DFT results

We ran DFT-LDA on ZrO2 in the antipolar Pbca structure, dual-substituted on the cation sublattice with 6.25% Ca and 6.25% Mo (fully relaxed, single Zr28Ca2Mo2O64 SQS) (remark: not checked against measurements) and found that its shortest edge of the pseudocubic cell is 4.990 Å, its middle edge of the pseudocubic cell is 5.038 Å and its longest edge of the pseudocubic cell is 5.205 Å. When a S_O-Sn_Si pair in α-quartz SiO2 (spin magnetic moments of 1 and 0 μB in charge states +3 and +2, respectively, metastable in charge state +3) is calculated with HSE06 hybrid DFT (remark: it has rearranged away from the named sites; one charge is never the lowest (negative U); an unsure charge correction; such values missed their lab check), the relaxation energy (charge +3, from the geometry of charge +2) is 1.14 eV, the Huang Rhys factor (charge +3, from the geometry of charge +2) is 39, the effective phonon energy (charge +3, along the +3/+2 configuration coordinate) is 22 meV, the relaxation energy (charge +2, from the geometry of charge +3) is 1.27 eV, the Huang Rhys factor (charge +2, from the geometry of charge +3) is 44 and the effective phonon energy (charge +2, along the +3/+2 configuration coordinate) is 22 meV. We ran harmonic transition-state theory on RPBE//rev-vdW-DF2 on CH3CH2I* → C2H5* + I* on Ru(0001) already carrying 2.9 × 10¹⁴ PF3/cm² (1.02 nm² surface supercell) (remark: any barrier to entering the layer is left out) and found that its log10 of the reaction probability per collision from the gas (300 °C, if the layer doesn't block it) is -7.6. We ran HSE06 on r2SCAN geometries on an O atom (neighbours Ga at 1.84 Å (which has 4 O), Ga at 1.89 Å (5 O), Ga at 1.97 Å (5 O); H at 2.25 Å; 2.24 Å from the defect) at interstitial H (charge -1; as H on metal; nearest metals Ga at 1.5 Å, Ga at 2.4 Å, Ga at 3.1 Å, Ga at 3.2 Å and Ga at 3.3 Å) in non-crystalline Ga2O3 (remark: such values missed their lab check; a learned potential made the glass; usually not the lowest form at this charge) and found that its quadrupole coupling C_Q of ¹⁷O is 4.94 MHz and its field-gradient asymmetry η is 0.51. We ran TASK on a Si vacancy with added 2 H near the interface of nitrided SiO2 on 4H-SiC(11-20) (2.2 Å into the 4H-SiC from interface 1) (remark: one site in one model; shallow levels aren't counted; the defect moves or rebonds away from this site; includes a wider rearrangement of the stack; a broken-symmetry spin state) and found that its stable charge with the Fermi level at the VBM of 4H-SiC is 2 e and its stable charge with the Fermi level at the CBM of 4H-SiC is -2 e. When Si on Hf's site next to Si on Hf's site in monoclinic HfO2 in P21/c (charge +1, spin 1/2, about C1 symmetry, nucleus: Si with 5 O at 1.70 to 1.89 Å, part of the defect, 1.75 Å from the atom with the most spin) is calculated with HSE06 hybrid DFT, the net spin on the atom (in its Voronoi cell) is -0.007 electrons, the net s spin on the atom (in its PAW sphere) is -0.002 electrons and the net p spin on the atom (in its PAW sphere) is -0.004 electrons. When P_i in GaP (charge -1, C2 symmetry, local vibrational mode: the highest of 4 found about its light atoms, mainly a stretch of P-P) is calculated with HSE06 at r2SCAN's lattice, the harmonic wavenumber (64-site cell, one k-point) is 526 cm-1. We ran r2SCAN molecular dynamics on one impact of a neutral 25 eV Cl atom on rearranged form of amorphous Si3N4 with F and NH (incident along the normal, on a line that passes 1.77 Å from H 0.7 Å above the top and 1.30 Å from N at the top, slab at 0 K) (remark: one trajectory, not a mean; a learned potential made the glass) and found that its greatest recoil energy of any of the slab's N atoms is 3.69 eV, its greatest recoil energy of any of the slab's F atoms is 1.08 eV and its greatest recoil energy of any of the slab's H atoms is 0.92 eV. When a near-interface H_i at the In0.5Ga0.5As(110)/Al2O3 interface (6.0 Å into the amorphous Al2O3 from interface 2, the lower (110) face of In0.5Ga0.5As against Al2O3, bonded to 1 O at charge +1, bonded to 2 Al at charge -1, Fermi level at the VBM of In0.5Ga0.5As, against H2 molecules) is calculated with HSE06 hybrid DFT (remark: one site in one model; not checked against measurements), the formation energy (charge +1) is 0.12 eV. We ran harmonic transition-state theory on RPBE//rev-vdW-DF2 on NiCl2(ad) → NiCl(ad) + Cl(ad) on Ni/Si-terminated NiSi(111) precovered with N(CH3)2 at 3.5 × 10¹⁴ cm⁻² (1.16 nm² surface supercell) (remark: the layer rearranges into a higher form than its reference, and a lower one may exist) and found that its log10 of the backward rate constant in s⁻¹ (300 °C, per site at unit coverages) is -1.4 and its log10 of the reaction probability per collision from the gas (300 °C, if the layer doesn't block it) is 0.0. When Mg_6/TiO2(110) (rutile, clean surface) (best structure from the search, no reaction with the substrate) is calculated with HSE06+D3(BJ)//r2SCAN+rVV10 (remark: the same calculation in r2SCAN+rVV10 missed its lab check; a larger cell may hold a lower, longer shape; rests on an intact structure that is metastable against reacting with the surface; the program warned about an electronic state; depends on the slab's thickness), the binding energy per atom against isolated adatoms (positive if bound) is 0.24 eV, the binding energy per atom against free atoms (positive if bound) is 2.04 eV and the energy to split into adsorbed clusters of 4 and 2 atoms is -0.68 eV. When Cl on O's site in amorphous Ga-Zn oxide (Ga:Zn = 5:1) (mean over sites) is calculated with HSE06 (relaxed in HSE06) (remark: a learned potential made the glass; not checked against measurements), the reaction energy of filling the O vacancy (negative if favourable) (from ½Cl2, charge 0 when empty and +1 when filled, Fermi level at the conduction band minimum) is -0.35 eV. We ran HSE06 on r2SCAN geometries on an O atom (bonded to 1 In and 2 Ga; 3.21 Å from the defect) at interstitial H (charge +1; as a hydroxyl; nearest metals Zn at 2.3 Å, Zn at 2.5 Å, Zn at 2.8 Å, Ga at 3.1 Å and Zn at 3.1 Å) in a-InGaZnO (In:Ga:Zn = 3:1:2) (remark: such values missed their lab check; a learned potential made the glass) and found that its quadrupole coupling C_Q of ¹⁷O is 5.96 MHz. We ran PBEsol on HSE06 geometries on F on O's site next to F on O's site in cubic Y2O3 in Ia-3 (charge -1, spin 1/2, about C1 symmetry, nucleus: Y with 6 O at 2.25 to 2.37 Å, 3.67 Å from the atom with the most spin) and found that its net spin on the atom (in its Voronoi cell) is 0.120 electrons. When the etch step (*C)3CF + HF(g) → (*C)2CF2 + *CH (HF breaking the C-C back bond) on F-terminated diamond(111) with a single F on every uppermost C atom (0.88 nm² supercell) is calculated with transition-state theory on HSE06-D3(BJ)//r2SCAN+rVV10 (remark: r2SCAN+rVV10 missed its lab check on barriers), the log10 of the rate of crossing the barrier in s⁻¹ (from the gas at 1 Torr, per free site, 25 °C) is -171.5, the log10 of the rate of crossing the barrier in s⁻¹ (from the gas at 1 Torr, per free site, 250 °C) is -96.9 and the log10 of the rate of crossing the barrier in s⁻¹ (from the gas at 1 Torr, per free site, 600 °C) is -57.1. We ran r2SCAN + one-dimensional multiphonon theory with HSE06 coupling on Cu_Si in zinc blende SiC (net magnetization 3 μB (q = 0), 2 μB (q = -1)) (remark: the spin is unsure; other routes probably dominate; such values missed their lab check badly, and real capture can be far faster) and found that its direct multiphonon capture cross-section at 300 K (hole capture at charge -1) is 1.7e-18 cm². When Si dangling bond with two Si and one O back bonds near the Si(001)/SiO2 interface (1.2 Å into the Si from interface 1, total charge 0, reaction: Si• + HF → Si-F + H) is calculated with LC-ωPBE (remark: one path at one site in one model; not checked against measurements), the reaction energy from separated reactants to separated products is -0.40 eV. When a surface Ga atom (bonded to 3 N, and to O of the adsorbate; level with the adsorbate-free surface's top heavy atom) beside intact adsorbed O3 on bare, unpassivated (10-10) GaN (at a coverage of 1.01/nm²) is calculated with PBEsol ΔSCF on r2SCAN+rVV10 geometries (remark: its lab check passed, but had no case like this; its calibration, in a metal, may not carry over; at best metastable, as a reacted form is lower), the core-level Ga 2p3/2 binding energy (from the vacuum level of the adsorbate-free surface, calibrated to one measured line) is 1121.91 eV. We ran optB88-vdW//rev-vdW-DF2 on the reaction SiH3Cl* → SiH3* + Cl* on Si-terminated tetragonal MoSi2(112) precovered with 5.6 I per nm² (1.24 nm² cell) (remark: the same calculation in rev-vdW-DF2 missed its lab check on clean surfaces' barriers; the barrier may be too high, as the path starts above the reactants' lowest state; the surface itself rearranges; the layer rearranges into a higher form than its reference, and a lower one may exist; the search may have missed a lower arrangement of the layer) and found that its energy of the transition state relative to the gas-phase reactant is 1.24 eV. When the band of the Si-H stretch of SiH bonded to Ge and two Si (one mode per cell) beside the reacting site before the step SiHCl3(g) → SiHCl2* + Cl* (at two bonded surface atoms (bare Ge and bare Ge)) on otherwise hydrogen-terminated Si(110) surface (1.3 nm² supercell) is calculated with r2SCAN+rVV10 (remark: not checked against measurements), the infrared intensity (per cell, field normal to the surface) is 11 km/mol. We ran r2SCAN meta-GGA on an interstitial H2 molecule in amorphous In-Ga oxide (In:Ga = 1:2) (remark: a learned potential made the glass; not checked against measurements) and found that its standard deviation over sites beside voids of the lowest single-hop barrier (charge 0, H2 moves to another place) is 0.49 eV. We ran LAK ΔSCF on r2SCAN geometries on an O atom (neighbours Zn at 1.87 Å (which has 4 O), Ga at 1.93 Å (5 O), In at 2.11 Å (5 O); 2.56 Å from the defect) at interstitial H (charge -1; as H on metal; nearest metals In at 1.8 Å, In at 2.1 Å, In at 2.8 Å, Ga at 3.1 Å and In at 3.2 Å) in amorphous In-Ga-Zn oxide (In:Ga:Zn = 2:1:1) (remark: not checked against measurements; a learned potential made the glass; usually not the lowest form at this charge; without the cell's charged background, about 0.2 eV higher per unit of positive charge) and found that its core-level O 1s binding-energy shift (relative to its element's mean in the defect-free film) is -0.45 eV. When SiH3N(CH3)2 adsorbed on Si-terminated C54-TiSi2(111) precovered with 5.9 I per nm² (1.36 nm² cell) is calculated with r2SCAN+rVV10//rev-vdW-DF2 (remark: the same calculation in rev-vdW-DF2 missed its lab check on clean surfaces; an adsorbed state may be short-lived; the layer has a lower arrangement that the search missed), the adsorption energy (negative if bound) is -0.46 eV. When a surface Al atom (bonded to 5 O, and to Cl of the adsorbate; 0.3 Å below the adsorbate-free surface's top heavy atom) beside intact adsorbed SiMe3Cl on bare α-Al2O3 (1-102) substrate (at a coverage of 0.82/nm²) is calculated with r2SCAN ΔSCF on r2SCAN+rVV10 geometries (remark: its lab check passed, but had no case like this; its calibration, in a metal, may not carry over; at best metastable, as a reacted form is lower), the core-level Al 2p3/2 binding energy (from the vacuum level of the adsorbate-free surface, calibrated to one measured line) is 79.41 eV.